First-principles data

Crystal  Space group  Case  Method  Remark  Result
a-SiO<sub>2</sub> with a surface OH coverage of 4.1 per nm²  -  reaction [C5H15N2Si]* + Ru(tmm)(CO)3 → [C5H15N2Si]Ru(tmm)(CO)2* + CO (Ru(tmm)(CO)3 = tricarbonyl(trimethylenemethane)ruthenium) at a full inhibitor layer of tris(dimethylamino)(methyl)silane (bound by SiMe(NMe2)3 + H* → SiC5H15N2* + C2H7N; 1.4 per nm²), 1.45 nm² surface unit cell, gas-phase pressure of 10 Pa  transition-state theory on HSE06-D3(BJ)//r²SCAN+rVV10  not checked against measurements; an unconfirmed saddle; one patch of a glass that a learned potential made; the slab has a lower form; with estimated vibrations  lg(r<sub>net</sub> / s⁻¹) per site, competing pathways excluded, T = 150 °C -19.7; lg(r<sub>net</sub> / s⁻¹) per site, competing pathways excluded, T = 250 °C -16.3; lg(r<sub>net</sub> / s⁻¹) per site, competing pathways excluded, T = 350 °C -13.9
InGaZnO<sub>4</sub> (IGZO)  P2/m, No. 10  Sn–vacancy defect pair (Sn<sub>In</sub>–v<sub>Ga</sub>), Ga and Zn ordered in rows, charge -1, spin 1/2, on the In site with 6 O at a mean 2.19 Å, about C1 symmetry, nucleus: O with 2 Ga at 1.90 to 1.91 Å and 1 Zn at 1.99 Å, 2.59 Å from the atom with the most spin  HSE06  -  ¹⁷O A-tensor eigenvalue of smallest magnitude -0.17 MHz; ¹⁷O principal hyperfine coupling constant (middle by magnitude) -0.48 MHz; largest-magnitude principal value of the ¹⁷O hyperfine tensor -20.4 MHz; core-polarisation term of the isotropic ¹⁷O HFCC 5.14 MHz
C–N cleavage step CN(ad) → C(ad) + N(ad) on Ru(0001) initially covered with 5.9 × 10¹⁴ N atoms per cm²  -  supercell area of 1.02 nm²  r²SCAN+rVV10//rev-vdW-DF2  the same calculation in rev-vdW-DF2 missed its lab check on clean surfaces' barriers  activation energy (E<sub>a</sub>) relative to the adsorbed reactant state 2.48 eV; E<sub>TS</sub> − E(separately adsorbed products) 1.91 eV; change in transition-state energy from the clean surface, with both energies relative to the gas 1.71 eV
clean Si(001)-(2×1) apart from the reaction site  -  reaction GaCl2* → GaCl* + Cl* (decomposition of an adsorbed fragment; the group's Cl moves to a surface Si atom that is three or more bonds from its site, and its Ga atom bonds to a surface Si atom that is two bonds from its site) at the two atoms of one dimer (Si-GaCl2 and Si-Cl), 2.36 nm² supercell  r²SCAN+rVV10  a state with two lone dangling bonds may have a lower, spin-polarized form; the reference surface isn't in its lowest form  Cl–Si distance for the bond formed in the reaction, in the product 2.07 angstrom; Ga–Si distance for the bond formed in the reaction, in the product 2.48 angstrom
hydroxylated (-111)-oriented monoclinic HfO<sub>2</sub> surface with 2.3 × 10¹⁴ terminal and 2.3 × 10¹⁴ bridging OH per cm²  -  band of the C-F stretch of CF bonded to C and two F (mixed with the skeletal bend at C bonded to C and three F; one mode per cell) at the reacting site after the step OH* + CF3COOH → O2CCF3* + H2O, 1.3 nm² surface cell  rev-vdW-DF2  such values missed their lab check in r2SCAN+rVV10; the product may have lower forms  wave number (harmonic) 1150 cm⁻¹